[SOGGA] (100) Ruddlesden-Popper Ba2ZrO4 surface, 10.4 Å thick film: calculated minimum direct band gap = 2.772 eV